* Al1 Sc2 Zn2(1 0 0) (P4/mbm), 13.4 Å film: r2SCAN calculated band gap 0.00 eV
* Cd1 Cu2 Sn1 Te4 (I-42m), Ir replacing Cd, 1 in 4: r2SCAN substitution energy 2.18 eV
* Fr2KI3 (P-3m1): HSE06 energy of formation -1.67 eV per atom
* Pd4NiIn5 (P4/mmm): r2SCAN lattice constant a 3.215 Å, lattice constant c 16.44 Å, density 10.35 g/cm³, mean distance to the nearest neighbour 2.795 Å, shortest distance between two atoms 2.725 Å
* Fe1 Pt14 Ta1 (P4/mmm), neutral O interstitial defect, 32-atom cell: r2SCAN density of states within about 0.4 eV of the Fermi level 0.890 states/eV per atom, spin polarisation near the Fermi level -4.87 %, net spin moment of the cell 10.75 μB, largest spin moment on one atom 3.590 μB
* La5InTe4 (I4/m), neutral La vacancy (next to 1 In and 5 Te), 30-atom cell, from the pure elements: r2SCAN+D4 defect formation energy 2.62 eV
* Co4 Ir2 Mo1 Ta1 (Amm2): PBEsol density of states within about 0.4 eV of the Fermi level 0.813 states/eV per atom, spin polarisation near the Fermi level -0.87 %, largest spin moment on one atom 0.245 μB
* Cd6 Se1 Te5 (P3m1): r2SCAN lattice constant a 4.586 Å, lattice constant c 22.52 Å